Calculated properties

According to DFT-LDA, tetragonal iridium tin boride (Ir$_{2}$SnB$_{2}$) [#139] has an atomic volume of 12.6 Å³/atom.